{"formula": "Sr2CdBi2", "sg": "Cmc21", "xc": "SevenNet-0 (machine-learned potential)", "lowest optical phonon at the zone centre (negative if imaginary) [cm⁻¹]": 32.03}
{"formula": "monoclinic HfSnO4", "sg": "Cc", "xc": "DFT (r2SCAN)", "density [g/cm³]": 3.427, "mean distance to the nearest neighbour [Å]": 1.925, "lattice constant a [Å]": 10.87, "lattice constant b [Å]": 6.271, "lattice constant c [Å]": 10.90, "β of the conventional cell [°]": 109.5}
{"formula": "LiBi2NbO6", "sg": "P21/c", "xc": "SevenNet-0 (machine-learned potential)", "remark": "without LO-TO splitting", "highest zone-center phonon frequency [cm-1]": 641}
{"formula": "orthorhombic PtTa", "sg": "Pmma", "xc": "optB88-vdW", "volume [Å³/atom]": 16.5}
{"formula": "tetragonal Cu2Co2Ti3", "sg": "I4/mmm", "xc": "EAM (force field)", "lowest optical phonon at the zone centre (negative if imaginary) [cm⁻¹]": 101.7}
{"formula": "orthorhombic KNaNb2O6 (KNN)", "sg": "Amm2", "xc": "hybrid DFT (HSE06)", "formation energy [eV/atom]": -2.64}
{"formula": "rhombohedral Ga8Pt6Si", "sg": "R-3", "xc": "DFT-PBEsol", "volume [Å³/atom]": 16.1}
{"formula": "monoclinic ZrMo4STe9", "sg": "Cm", "xc": "rVV10", "density of states within about 0.4 eV of the Fermi level [states/eV per atom]": 0.407}
{"formula": "trigonal SnHf4S8Te2", "sg": "P3m1", "xc": "rVV10", "remark": "without LO-TO splitting", "highest zone-center phonon frequency [cm-1]": 312}
{"formula": "ilmenite-type MgGeO3", "sg": "R-3", "case": "-1% uniaxial strain along [1-100]", "xc": "optPBE-vdW", "energy relative to the unstrained cell [meV/atom]": 0.990, "uniaxial stress, positive in tension [GPa]": -2.806}
{"formula": "monoclinic Bi2Ag2LiRb3", "sg": "Pm", "xc": "PET-OMat-S (machine-learned potential)", "remark": "without LO-TO splitting", "highest zone-center phonon frequency [cm-1]": 202}
{"formula": "rhombohedral NiFeCo2S6", "sg": "R3", "case": "+1.5% strain along the [0001] axis, no transverse cell relaxation", "xc": "DFT-PBEsol", "calculated band gap [eV]": 0.00}
{"formula": "tetragonal Al5Ti4Sc", "sg": "P4/mmm", "xc": "PET-OMat-S (machine-learned potential)", "volume [Å³/atom]": 16.8}
{"formula": "tetragonal Al2CuCoRu2Ti2", "sg": "P-4m2", "case": "P-4m2-type order, 100% pairs of dissimilar atoms", "xc": "r²SCAN+rVV10", "density of states within about 0.4 eV of the Fermi level [states/eV per atom]": 0.506}
{"formula": "hexagonal AlB2 (aluminum diboride)", "sg": "P6/mmm", "xc": "vdW-DF2", "volume [Å³/atom]": 8.8}
{"formula": "orthorhombic B4BiAsSb2", "sg": "Amm2", "xc": "hybrid DFT (HSE06)", "lattice constant a [Å]": 3.659, "lattice constant b [Å]": 7.328, "lattice constant c [Å]": 10.35, "density [g/cm³]": 6.830, "mean distance to the nearest neighbour [Å]": 2.176, "shortest distance from As to its first shell of neighbours [Å]": 2.114}
{"formula": "BaHfV2O8", "sg": "P-3m1", "xc": "CHGNet 0.3.0 (machine-learned potential)", "remark": "without LO-TO splitting", "highest zone-center phonon frequency [cm-1]": 907}
{"formula": "triclinic C6H10Cl4N4Pt", "sg": "P-1", "case": "under 1.5 GPa", "xc": "HSE06+D3", "calculated smallest direct gap [eV]": 4.015}
{"formula": "RbAg2TlSe2", "sg": "Pmma", "xc": "DFT (r2SCAN)", "volume [Å³/atom]": 28.1}
{"formula": "hexagonal LaH3 (lanthanum trihydride)", "sg": "P63/mmc", "xc": "DFT (r2SCAN)", "formation energy [eV/atom]": -0.69}
{"formula": "Ge2N2O", "sg": "Imm2", "case": "-1% biaxial strain in the (100) plane", "xc": "PBEsol+D3(BJ)", "hole mass (harmonic mean over directions) [m_e]": 1.363}
{"formula": "Mn2Ge", "sg": "P63/mmc", "case": "+1.5% biaxial strain in the (0001) plane", "xc": "DFT-PBEsol", "strain normal to the (0001) plane [%]": -0.351}
{"formula": "ScNbN2", "sg": "P3m1", "xc": "PET-OMAD-S (machine-learned potential)", "volume [Å³/atom]": 10.7}
{"formula": "Cs2InBiI6", "sg": "R-3", "xc": "MACE-MPA-0 (machine-learned potential)", "remark": "without LO-TO splitting", "highest zone-center phonon frequency [cm-1]": 107}
{"formula": "BeCdHgSe3", "sg": "P3m1", "xc": "hybrid DFT (HSE06)", "calculated band gap [eV]": 1.23}
{"formula": "BaRhIrSn2", "sg": "P4/nmm", "xc": "DFT-PBEsol", "reflectance at 589 nm [%]": 55.94, "refractive index at 589 nm": 2.358, "extinction coefficient at 589 nm": 3.183, "refractive index at 193 nm": 1.845, "extinction coefficient at 193 nm": 1.785}
{"formula": "orthorhombic AsInO3", "sg": "Pnma", "xc": "DFT-PBEsol", "volume [Å³/atom]": 12.5}
{"formula": "monoclinic PdFeSe4", "sg": "P21/c", "xc": "PBEsol+DMFT", "largest lasting moment of a d shell in the paramagnet [μB]": 0.423, "largest instantaneous moment of a d shell [μB]": 1.721, "mass enhancement of the quasiparticles": 1.329}
{"formula": "rhombohedral ZnHg3STe3", "sg": "R3m", "xc": "SevenNet-0 (machine-learned potential)", "formation energy [eV/atom]": -0.25}
{"formula": "tetragonal GaCdZnLiSe4", "sg": "I-4", "case": "+0.75% (110) biaxial strain", "xc": "GLLB-SC", "hole mass (harmonic mean over directions) [m_e]": 0.399}
{"formula": "trigonal Pb2BaTe3", "sg": "P-3m1", "case": "+1% (0001) biaxial strain", "xc": "evGW0@PBEsol", "onset of strong absorption (10 per μm) [eV]": 2.257, "reflectance at 589 nm [%]": 41.09, "refractive index at 589 nm": 4.566, "extinction coefficient at 589 nm": 0.147, "refractive index at 193 nm": 0.963, "extinction coefficient at 193 nm": 1.169}
{"formula": "rhombohedral MgPb3Se4", "sg": "R-3m", "xc": "hybrid DFT (HSE06)", "formation energy [eV/atom]": -0.77}